Calculated properties

Calculations on a boron–cobalt defect pair (B_{Si}–Coᵢ) in c-silicon (charge 0, C3v symmetry, local vibrational mode: the highest of 2, mainly a stretch of Si-B) with DFT-r2SCAN yield a kinetic energy distribution (KED) fraction for the B atom in the defect of 0.87, a kinetic energy distribution (KED) fraction for one silicon atom 2.09 Å from the defect's boron of 0.09 and a vibration angle of the defect's B atom from a ⟨111⟩ direction of 0 °. With PBEsol on HSE06 geometries, we obtain for a substitutional gold impurity at the silicon site (Au_{Si}) in 4H-silicon carbide (P6₃mc) (4H polytype, charge +1, spin 1, on the hexagonal site of Si, about Cs symmetry, nucleus: Si with 4 C at 1.86 to 1.89 Å, 3.78 Å from the atom with the most spin, mean of 2 alike) (remark: the ground state is unsure; the isotropic part lacks core polarization) an isotropic hyperfine constant a(²⁹Si) of 6.05 MHz and an anisotropic ²⁹Si hyperfine constant b (A∥ = a + 2b) of -0.21 MHz. With RPBE, we obtain for ordered Si-for-Ge substitution (1 per 32 Ge sites) in germanium (Fd-3m) (Ge₃₁Si (I-43m), uncharged cell) an average lattice parameter a referred to the host unit cell of 5.804 angstrom. With RPBE//r2SCAN+rVV10, we obtain for the reaction Ge (adatom) + Ga (top layer) → Ge (top layer) + Ga (adatom) (an adatom's exchange into the top layer) on clean (11-20) face of GaN (surface cell area 1.14 nm²) (remark: not checked against measurements) an E_a, largest rise from a local minimum to a saddle point of 1.07 eV and a reverse activation energy, taken as the largest rise from a minimum to a saddle point of 1.59 eV. Calculations on the etch step Cl2(g) → Cl (held as an anion, near the surface but with no covalent bond to it) + Cl (on the site's neighbour Ge and the site's own Si), with the surface's Ge-Si (the named bond) parted (the first reaction of Cl2 near the Si-Ge dimer bond of (*Ge)2(*GeCl)SiCl) on Si0.5Ge0.5(100)-(2×1), with one Cl on each dimer atom (near the site: one Ge that starts bonded to Cl at 2.16, Si at 2.40, Si at 2.41 and Si at 2.46 Å, 1.22 nm² cell) with transition-state theory on rev-vdW-DF2//r2SCAN+rVV10 (remark: r2SCAN+rVV10 missed its lab check on barriers; another bond may react more easily; one random arrangement of the alloy) yield a common logarithm of the rate in s⁻¹ per empty site for crossing the barrier from the gas at 1 Torr and 25 °C of -2.0, a common logarithm of the rate in s⁻¹ per empty site for crossing the barrier from the gas at 1 Torr and 250 °C of -0.1, a common logarithm of the rate in s⁻¹ per empty site for crossing the barrier from the gas at 1 Torr and 600 °C of 1.0, a log10(k/s⁻¹) for barrier crossing from the adsorbed state at 25 °C of 4.4 and a log10(k/s⁻¹) for barrier crossing from the adsorbed state at 250 °C of 7.5. Calculations on the reaction Ga* + Hacnac(g) → Ga(acnac)* + H* (on O) (acnac = 4-iminopent-2-en-2-olate) at a top Ga atom (originally bonded to 3 O) on β-Ga₂O₃ (010), clean surface (surface unit cell of 1.37 nm²) with HSE06-D3(BJ)//r2SCAN+rVV10 (remark: not checked against measurements; the surface is metastable, as it has a lower form) yield a reaction energy of ligand uptake of -3.95 eV. Calculations on substitutional Cd on the Al site at the Al-core 90° Shockley partial in aluminum antimonide (F-43m) (Burgers vector 1/6⟨112⟩, line along ⟨110⟩, glide plane (111), core structure: glide set, with the double-period reconstruction, one defect per 17.5 Å of line) with DFT-r2SCAN yield a nearest-neighbor distance of Cd at the dislocation core, charge state -1 of 2.81 angstrom, a Löwdin charge on Cd at the dislocation core in charge state -1 of 1.19 e, a distance from the dislocation core center to the most stable site, q = -1 of 3.4 angstrom and an excess Voronoi cell volume in the defect-free core at its preferred segregation site (charge state -1) of 5.9 %. With rev-vdW-DF2, we obtain for an ordered monolayer of the sulfonic acid C4H10O3S (R-SO3H → RSO3* + H*, R = butyl, H* on a surface anion) on clean alpha-Al₂O₃ (1-102) (4.11 molecules/nm², 1 per cell) (remark: this kind of calculation missed its lab check) a film thickness from the topmost atom of the uncoated substrate to the topmost atom of the monolayer, ignoring hydrogen of 6.3 angstrom. Calculations on a 2-atom Nb cluster on Ru(0001), with a full layer of H in fcc hollows (lowest form found, unreacted with the surface) with DFT-PBEsol (remark: the same calculation in r2SCAN+rVV10 missed its lab check; rests on an intact structure that is metastable against reacting with the surface) yield a cluster binding energy per atom vs. separated adatoms on the surface (positive = bound) of -0.21 eV, a dissociation energy for loss of one atom as an isolated adatom of -0.41 eV and an E/atom above the bulk metal of 1.81 eV. Calculations on Ti_W in freestanding 1L WS₂ (2H phase, biaxial strain ε = +2%) with dielectric-dependent range-separated hybrid r2SCAN (remark: such values missed their lab check) yield a (-1/0) defect level above the top of the valence band of 1.06 eV, a (-1/0) defect level below the bottom of the conduction band of 1.36 eV, a vacuum-referenced (0/-1) charge transition level of -5.26 eV, a (-2/-1) defect level above the top of the valence band of 2.13 eV, a (-2/-1) defect level below the bottom of the conduction band of 0.29 eV and a vacuum-referenced (-1/-2) charge transition level of -4.19 eV. With DFT-r2SCAN, we obtain for a Zn atom (bonded to 4 O at 1.89 to 2.16 Å) in amorphous indium zinc oxide with an atomic In:Zn ratio of 2:1 (quenched structure 6, no defects) (remark: such values missed their lab check; a learned potential made the glass) a zinc-67 quadrupolar coupling C_Q of 23.7 MHz and an asymmetry parameter η of the electric field gradient tensor of 0.27. Calculations on a substitutional beryllium impurity at the silicon site (Be_{Si}) in quartz (silica) (P3₂21) (charge -1, spin 1/2, about C1 symmetry, nucleus: O with 2 Si at 1.61 to 1.62 Å, 2.66 Å from the atom with the most spin) with r2SCAN on HSE06 geometries (remark: in a test radical the isotropic part was over 25% off the all-electron value) yield an isotropic ¹⁷O hyperfine constant A_iso of -9.25 MHz and an anisotropic part b of the ¹⁷O hyperfine interaction (A∥ = a_iso + 2b) of -2.46 MHz. With r2SCAN+rVV10, we obtain for one H2O molecule on free-standing monolayer h-BN with a triangular 16-atom hole (ten B and six N) whose 12 rim atoms are replaced by O (upper-side physisorption minimum, relaxed defect with inequivalent faces (one labelled upper)) a height of its centre of mass above the sheet's mid-plane of 2.03 Å, a lateral dist. from CoM to defect center of 3.41 angstrom, an angle between the line from the molecule's O to the mean of its H and the normal that points away from the sheet of 155 degrees, a molecular Bader charge of -0.01 e, a d_min(H_mol–O_sheet) of 2.19 angstrom and a longest of the molecule's O-H bond lengths of 0.970 angstrom. Calculations on H₂O(a) → OH(a) + H(a) on Si-terminated t-WSi₂(112) predosed to a coverage of 14.5 O atoms/nm² (1.24 nm² surface supercell) with RPBE//rev-vdW-DF2 (remark: the surface itself rearranges; the layer rearranges into a higher form than its reference, and a lower one may exist; the layer has a lower arrangement that the search missed; may include a further rebuilding of the surface; only an estimate, as no saddle converged) yield an activation barrier relative to the adsorbed reactant of 1.37 eV. Calculations on the reaction Ru(C6H6)(chd)* → Ru(chd)* + C6H6* on Al-terminated RuAl(100) precovered with 22.3 Ru per nm² (1.61 nm² cell, chd: 1,3-cyclohexadiene) with harmonic transition-state theory on optB88-vdW//rev-vdW-DF2 (remark: the same calculation in rev-vdW-DF2 missed its lab check on clean surfaces' barriers; the surface itself rearranges; an adsorbate's ring lies on the surface, and has nearly left its metal; it may split as it lands; the saddle has no imaginary mode on a rigid slab; the program warned about an electronic state; the search may have missed a lower arrangement of the layer; an earlier saddle may be higher; may be too fast, as any rise to the separated fragments isn't counted) yield a log10 of the forward rate constant in s⁻¹ at 200 °C of 11.6, a log10 of the forward rate constant in s⁻¹ at 300 °C of 11.8 and a log10 of the forward rate constant in s⁻¹ at 400 °C of 11.9. With HSE06 ΔSCF on r2SCAN geometries, we obtain for an O atom (neighbours Ga at 1.89 Å (which has 4 O), Ga at 1.93 Å (4 O), Ga at 1.95 Å (4 O); 2.32 Å from the defect) at an O vacancy with one H 2.5 Å away (charge +1; as H on metal; the missing O was bonded to 3 Ga; the metals nearest to the vacant site are Ga at 1.8 Å, Ga at 2.2 Å, Ga at 2.3 Å, Zn at 2.8 Å and Ga at 3.1 Å) in amorphous indium gallium zinc oxide with an atomic ratio of In:Ga:Zn = 1:4:1 (remark: not checked against measurements; a learned potential made the glass; without the cell's charged background, about 0.2 eV higher per unit of positive charge) an O 1s XPS binding energy shift vs. the mean over O atoms in the defect-free film of 0.69 eV. Calculations on grain boundary diffusion of Ge along the Σ3(111)[1-10] symmetric tilt boundary of fcc Cu with DFT-r2SCAN (remark: this method missed its lab check) yield a migration energy of the Ge–vacancy pair on Cu sites along [1-10] of 0.81 eV and a migration energy of the Ge–vacancy pair on Cu sites along [11-2] of 0.81 eV. With PBE0-D3(BJ)//ωB97X-D3(BJ), we obtain for an intermediate of the gas-phase ligand exchange Ir(hfac)(CO)2 + Si2H6 → IrH(CO)2 + CF3C(O)CHC(CF3)OSiH2SiH3 (singlet, whose only reacting bonds are the old Ir-O and the new Ir-H; hfac: hexafluoroacetylacetonate) (remark: not checked against measurements) a relative enthalpy ΔH at 298 K (isolated reactants taken as zero) of -46.2 kJ mol⁻¹. With DFT (LDA), we obtain for polar orthorhombic ZrO₂ with Sn substituting for 6.25% of the cations ((111) film, 0% biaxial strain, Zr₃₀Sn₂O₆₄ SQS cell, homogeneous polarization switching via Pbcm with O crossing the cation planes) (remark: the same calculation in r2SCAN+rVV10 missed its lab check; real films switch at far lower fields) an intrinsic coercive field from max. dE/dP along the path, forward switching of 14.5 MV/cm and a backward intrinsic coercive field (maximum-slope estimate from the switching path) of 14.8 MV/cm. Calculations on an ordered monolayer of the thiol C4H10S (R-SH → RS* + H*, R = butyl, H* on a surface anion) on clean rutile GeO₂ (110) surface (2.8 molecules/nm², 1 per cell) with optB88-vdW on rev-vdW-DF2 geometries (remark: this kind of calculation missed its lab check; sensitive to the slab's thickness; such changes were mostly too negative) yield a Φ_coated − Φ_uncoated (step in E_vac at zero band bending) of -1.75 eV. With one-shot HSE06 on r2SCAN+rVV10 orbitals and geometries, we obtain for free-standing wz-ZnO(0001) (bulk space group P6_3mc, thickness of 7 cation layers) (2×2 slab, 2 OH⁻ on the positive face and 2 H⁺ on the negative face, 1 Ca on the Zn sublattice per 36 Å² cell, in the outermost cation layer next to the H⁺-covered face) (remark: not checked against measurements) a solution energy (taking up rock-salt CaO and giving off wurtzite ZnO) of 0.607 eV per Ca. With one-shot HSE06 on r2SCAN+rVV10 orbitals and geometries, we obtain for a free-standing rutile (P42/mnm) TiO₂(110) slab with 6 cation layers (2×1 in-plane supercell, bare slab, 1 Zn replacing Ti plus 1 O vacancy in a 38 Å² cell, dopants in the film's middle layers) (remark: not checked against measurements) a solution energy (taking up wurtzite ZnO and giving off rutile TiO2) of 1.573 eV per Zn. Calculations on B on Ga's site next to Zn on Ga's site in zinc-blende GaAs (F-43m) (charge -1) with DFT-r2SCAN yield a Bader effective charge of an individual As atom at a distance of 1.2 Å from the defect center of -0.54 e, a mean Bader charge on 2 As atoms at 2.9 Å from the defect centre of -0.54 e, a mean Bader charge on 2 As atoms at 3.2 Å from the defect centre of -0.68 e, a mean Bader charge on 4 Ga atoms at 3.4 Å from the defect centre of 0.66 e, a Bader effective charge of an individual As atom at a distance of 3.9 Å from the defect center of -0.54 e and a Bader effective charge of an individual As atom at a distance of 4.2 Å from the defect center of -0.67 e. Calculations on the aqueous cleavage of the Ti-N bond of Ti(OOH)(OH)2-NHTi(OH)3 (a cluster model of titanium nitride in peroxide) by H3PO4 (3 further explicit waters, etchant at 1 mol/L, a path on which the metal first binds the new group) with ωB97M-V/C-PCM//B3LYP-D4 (remark: this method missed its lab check; includes the metal's uptake of water; the metal may hold too few waters; forms with a further bridge, which can be much lower, were left out) yield a relative Gibbs energy of the pre-reactive complex (25 °C, separated reactants as zero) of -51.0 kJ mol⁻¹, a free energy of the Ti–O bond-forming transition state TS1 relative to the isolated reactants at 25 °C of -11.5 kJ mol⁻¹, an intermediate free energy referenced to the free reactants (bond not yet broken, entering group other than water bonded to the metal, 25 °C) of -57.3 kJ mol⁻¹, a ΔG(TS2, Ti–N cleavage + H transfer) vs. separated reactants at 25 °C of -26.5 kJ mol⁻¹ and a ΔG(separated reactants → product complex) at 25 °C of -137.8 kJ mol⁻¹.